Simulation summary

[DFT (r2SCAN)] CuPt-type GaInP₂: volume per atom = 23 A^3/atom